ordered Ba0.5Ca0.5O (No. 166) by r²SCAN → density 5.03 g/cm³, energy above competing phases 100 meV/atom, cohesive energy 5.34 eV/atom
InGa15Ge8S8 (C2) by r2SCANh → magnetic moment 0.00 μB per atom